DFT results

| formula | space group | method | remark | energy relative to the R-3m order [meV/atom] |
|---|---|---|---|---|
| intermetallic MgAl | Imma | DFT-PBE | doubtful | -13.48 |
| LiGaO2 | Fd-3m | MS2 | doubtful: it includes the strain energy of another functional's geometry | 2.443 |
| CoNi | Imma | MACE-MPA-0 (machine-learned potential) | - | -1.871 |
| Ag2ClBr | Imma | GFN1-xTB (tight binding) | - | 5.022 |
| HfZrC2 (hafnium zirconium carbide) | Fd-3m | PET-MAD-S 1.6 (machine-learned potential) | - | -0.064 |
| MgZnO2 | Fd-3m | r2SCAN+rVV10 | doubtful: it includes the strain energy of another functional's geometry | -0.105 |